Computed values

Calculations on orthorhombic CaAg₂Zn (space group Pnma, orthorhombic) with r2SCAN meta-GGA yield a reflectivity for light of wavelength 450 nm of 66 %, a reflectivity for light of wavelength 550 nm of 73 %, a reflectivity for light of wavelength 633 nm of 75 % and a reflectivity for light of wavelength 650 nm of 75 %. Calculations on monoclinic Ni₄CuGe (space group C2/m, monoclinic) with r2SCAN meta-GGA yield a real dielectric function ε1(633 nm) of -7.4 and an ε″(633 nm) of 16. With r2SCAN+rVV10 shifted to the HSE06 gap, we obtain for monoclinic C₄H₁₂Cu₂F₄N₂O₄ (space group C2/c, monoclinic) a direct absorption onset at α = 1 μm⁻¹ of 4.25 eV, a computed onset–gap separation (E_onset − E_gap) of 0.05 eV, a direct absorption onset at α = 10 μm⁻¹ of 6.97 eV, a direct-transition absorption coefficient α(589 nm) of 0.00 per μm and a theoretical maximum power conversion efficiency of a 0.5 μm thick solar cell from direct absorption of 0.0 %. Calculations on ErCoH6 (space group R-3m) with r2SCAN meta-GGA (remark: 4f levels left out) yield a computed smallest direct gap of 2.39 eV.